Y₅SnTe₄ in I4/m, neutral Y vacancy (V(Y)) (next to 1 Sn and 5 Te), 30-atom cell, from the pure elements
functional: DFT (r2SCAN)
defect formation enthalpy ΔHf: 0.99 eV

Sc₁₀Ga₃Bi₃ in P6̄2m
functional: DFT (PBEsol)
near-Fermi-level density of states (DOS, window half-width ≈ 0.4 eV): 0.807 states/eV per atom

BaMo₃Te₃(0001) surface in P6₃/m, 11.4 Å film
functional: r2SCAN+D3(BJ)
surface energy: 0.99 J m⁻²

TiSiGe(010) surface in Fdd2, 4.3 Å film
functional: WC
remark: doubtful: it includes the strain energy of another functional's geometry
surface energy: 1.76 J m⁻²